compound	symmetry	system	measured	functional	remark	result
monoclinic Na2ScCrO4	P2/m	-	-	r2SCAN+rVV10	-	maximum spin magnetic moment on a single atom 2.864 μ_B
rhombohedral Sn6NO	R-3	-	-	LDA	doubtful: it includes the strain energy of another functional's geometry	formation enthalpy 0.1 eV per atom
triclinic C6H8Br4Hg2N2	P-1	on the lattice of C6H8Cl4Hg2N2	-	r2SCAN+D4	-	conduction-band effective mass 1.09 m_e
monoclinic Co2Pd3Fe4	C2/m	-	-	GGA-PBEsol	-	total magnetic moment per atom 1.7 μB/atom
rhombohedral Sr2La2ZnW2O12	R-3	-	-	GGA-PBEsol	-	formation enthalpy -2.8 eV per atom
trigonal V6O	P-31m	on the lattice of Ti6O	-	r²SCAN	-	average DOS within approximately ±0.2 eV of the Fermi level 1.744 states/eV per atom
tetragonal MnAl2	P4/mmm	on the lattice of MnGa2	-	LDA	-	average DOS within approximately ±0.2 eV of the Fermi level 0.895 states/eV per atom; average band velocity magnitude at E_F 2.705 10⁵ m/s; spin polarization ratio near the Fermi energy 26.75 %; maximum spin magnetic moment on a single atom 0.806 μ_B
tetragonal BiInOS2	P4/nmm	-	-	r2SCAN+D3(BJ)	-	m_h* (harmonic average over directions) 0.827 m_e
hexagonal KBe3MnF9	P-6c2	-	-	PBE+U	-	V/N 14 Å^3/atom
tetragonal Al2SSe2	I41md	-3.6% uniaxial strain along [110]	-	GGA-PBEsol	-	V/N 27 Å^3/atom
Zn2Sc2S2Se3	P-3m1	on the lattice of Zn2Al2S2Se3	-	HSE06+D3(BJ)	-	calculated E_g 1.1 eV
trigonal Pd3TeSSe4	P3m1	+0.5% biaxial strain in the (0001) plane	-	HSE06+D3(BJ)	-	calculated E_g 0.0 eV
rhombohedral Sn3Si2	R-3m	at 1 GPa	-	r²SCAN	-	average DOS within approximately ±0.2 eV of the Fermi level 0.029 states/eV per atom
CsLuCl2Br2	R3m	-	-	HSE06@PBE	-	calculated E_g 5.5 eV
trigonal CoIr2In3	P-3m1	-	-	GGA-PBEsol	-	bulk modulus B 177 GPa
triclinic Ta10Nb3	P-1	-	-	PET-MAD-S 1.6 (machine-learned potential)	-	minimum optical phonon frequency ω_min at the Γ point (imaginary modes negative) 66.63 cm-1
Se	C2/c	at 8 GPa	Se (α, blue, hexagonal, P3121) at ambient pressure: density = 4.79 g/cm³ (293 K)	rev-vdW-DF2	-	a-axis length 12.78 Å; cell parameter along the b axis 10.68 Å; unit-cell edge length c 7.407 Å; ρ 6.012 g/cm^3; avg. NN distance r_NN 2.418 Å; shortest Se–neighbor distance in the first coordination shell 2.359 Å
half-Heusler HfPtPb	F-43m	-	-	vdW-DF3-opt2	-	V/N 22 Å^3/atom
orthorhombic CaScIrPt	Amm2	-	-	vdW-DF-C09	-	formation enthalpy -0.7 eV per atom
monoclinic AsSbSeTe2	C2	at 1 GPa	-	GGA-PBEsol	-	V/N 27 Å^3/atom
monoclinic TiMnO4	P21/c	+2% biaxial strain in the (001) plane, other dimensions held	-	GGA-PBEsol	-	total magnetic moment per atom 0.0 μB/atom
Ba3Zr2O7	I4/mmm	-	-	HSE	-	calculated E_g 4.7 eV
tetragonal KSrBi	P4/nmm	-	-	PET-OMAD-S+D3(BJ) (machine-learned potential)	-	Voigt–Reuss–Hill shear modulus 7.18 GPa; Hill-averaged Young's modulus 18.68 GPa; single-crystal elastic constant C11 27.34 GPa; single-crystal elastic constant C12 3.93 GPa; single-crystal elastic constant C13 12.72 GPa; single-crystal elastic constant C33 31.41 GPa
tetragonal UPdSb2	P4/nmm	-	-	mBEEF	-	average DOS within approximately ±0.4 eV of the Fermi level 0.883 states/eV per atom; maximum spin magnetic moment on a single atom 2.179 μ_B